Computed values

crystal & symmetry & case & functional & remark & result \\
\hline
O vacancy close to the interface between SiO2 and the underlying Si3N4 & - & interface 2, depth 0.2 Å into a-SiO2, 2 silicon neighbors & HISS & one site in one model; shallow levels aren't counted; the defect moves or rebonds away from this site & stable charge state at the a-Si3N4 VBM 2 e; equilibrium defect charge in the n-type limit, E_F = E_C of amorphous Si3N4 0.00 e \\
step in which adsorbed TiBr4 and adsorbed SiI3 react to give adsorbed TiBr3 and adsorbed SiBrI3 on Si-terminated C54-TiSi2(111) & - & - & r2SCAN+rVV10//rev-vdW-DF2 & the same calculation in rev-vdW-DF2 missed its lab check; further bonds break past the saddle; the top lies below the separated reactants or products & reaction barrier referenced to the separately adsorbed reactants 0.75 eV \\
gaseous NiCl2(C2H4) & - & name: dichloro(ethylene)nickel & PBE0-D3(BJ)//ωB97X-D3(BJ) & not checked against measurements & IE_v 9.97 eV; adiabatic ionization potential with rearrangement of the cation 9.16 eV; vertical electron affinity EA_v 2.39 eV; EA_adiab 2.75 eV; anion vertical electron detachment energy (VEDE) 3.10 eV \\
pristine (0001) facet of α-phase Al2O3 & - & surface Al atom (bonded to 3 O, and to Cl of the adsorbate; 0.6 Å above the adsorbate-free surface's top heavy atom; one of 3 alike) beside reacted PCl3 (split into P (on O) and 3 × Cl (on Al)), adsorption density 0.73 nm⁻² & PBEsol ΔSCF on r2SCAN+rVV10 geometries & its lab check passed, but had no case like this; other products may be lower & Al 2p3/2 binding energy shift relative to the substrate peak 0.18 eV \\
an adlayer of SiH3 on Rh(211) & - & 1.07 nm² cell & RPBE//rev-vdW-DF2 & at best metastable in rev-vdW-DF2 & E_form per adsorbate (mean, 0.9 nm⁻², reference states SiH4(g), H2(g)) -1.90 eV \\
Al3Ni5 & Cmmm & single Al self-diffusion hop by the vacancy mechanism, 3.31 Å hop between equivalent Al 4j sites, jump vector (0.5, 0.06, 0) in fractional coordinates, a < b & PBEsol + a wind-force scattering model & the same calculation in r2SCAN missed its lab check; its sign is often wrong in transition metals & wind effective valence times resistivity, K, with the current parallel to the atomic jump (negative sign for a wind force along the electron flow) 78 uOhm cm \\
amorphous In-Ga-Zn-O (In:Ga:Zn = 4:2:3) & - & In atom (bonded to 6 O at 2.03 to 2.37 Å), defect-free quenched configuration #1 & LAK on r2SCAN geometries & such values missed their lab check, which had only other elements; a learned potential made the glass & C_Q (e²qQ/h) of ¹¹⁵In -307 MHz \\
a-InZnO (In:Zn = 1:1) & - & Zn atom (bonded to 4 O; 2.51 Å from the defect) at an O vacancy holding one H (charge +1; as H on metal; the missing O was bonded to 3 In and 1 Zn; nearest metals In at 2.0 Å, In at 2.3 Å, In at 2.5 Å, Zn at 2.6 Å and Zn at 2.6 Å) & r2SCAN & such values missed their lab check; a learned potential made the glass & nuclear quadrupole coupling constant C_Q of ⁶⁷Zn 40.2 MHz; EFG asymmetry parameter η 0.06 \\
Cr-substituted wurtzite AlN (33.3% cation-site substitution) & - & cell relaxed to zero stress, single Al32Cr16N48 SQS, lowest-energy polarization inversion path found with no imposed uniformity, 48 f.u. & r2SCAN+rVV10 & not checked against measurements; a structure has almost no gap, so the k-mesh may be too coarse; the saddle is unconfirmed; an electronic state is unsure & ferroelectric switching barrier 81.1 meV per formula unit \\
EtOH adsorbed on Si0.5Ge0.5(100)-(2×1), with one H on each dimer atom & - & molecular adsorption, coverage 0.82 nm⁻² & rev-vdW-DF2//r2SCAN+rVV10 & not checked against measurements; one random arrangement of the alloy & binding energy to the surface (negative if bound) -0.31 eV \\
AlN & - & C_i defect, charge +4, C3v symmetry, local vibrational mode: the highest of 2, 2-fold degenerate & RPBE at r2SCAN's lattice & - & ω_harm 1212 cm^-1 \\
a 5-atom Ru cluster on α-cristobalite SiO2(101) with 4.9 single silanols per nm² & - & - & r2SCAN+rVV10 & this method missed its lab check; reactions weren't searched for, so a lower one may exist & energy of the surface-bond-breaking configuration relative to the lowest-energy intact configuration -1.31 eV \\
tellurium-doped ZrO2 in the polar Pca2_1 phase, Te on 3.12% of cation sites & - & cell relaxed to zero stress, single Zr31TeO64 SQS, lowest-energy polarization inversion path found with no imposed uniformity, 32 f.u. & HSE06 on r2SCAN+rVV10 geometries & - & calculated electronic band gap (at the transition state) 4.61 eV \\
4H-CSi & - & Fe_i defect, 4H polytype, charge 0, spin 1, about C3v symmetry, nucleus: C with 1 Fe at 1.83 Å and 4 Si at 1.84 to 2.05 Å, 1.83 Å from the atom with the most spin & HSE06 & - & carbon-13 contact hyperfine coupling -3.56 MHz; ¹³C anisotropic hyperfine parameter b (A∥ = a + 2b) -4.16 MHz; Voronoi spin population of the atom 0.240 electrons; PAW-sphere s spin population of the atom 0.003 electrons; p-projected spin magnetization within the atom's PAW sphere 0.116 electrons \\
reaction cyclo[C(CH2CH3)(O)CHCHCHCHCH]* → PhEt* + O* on Mo(321) & - & PhEt: ethylbenzene & rev-vdW-DF2 & not checked against measurements & reaction energy relative to isolated adsorbed species, without coadsorbate interactions -1.53 eV \\
methylated silica glass (SiCOH) with three Si atoms for every two methyl groups (simulation cell Si27C18O45H54) & - & reaction Si-O + HF → Si-F + H-O of one molecule with one Si-O bond, site selected for a low-energy activated complex, Si–O distance 1.63 Å, first shell of 3 O and 1 C for the attacked Si and 2 Si for the leaving O, Si–O–Si = 134° & PBE0-D3(BJ) on r2SCAN+rVV10 geometries & the same calculation in r2SCAN+rVV10 missed its lab check on reaction energies; the glass is a bond-switching model & product-state energy with the free molecule plus empty glass as the zero of energy (negative = more stable) -0.28 eV \\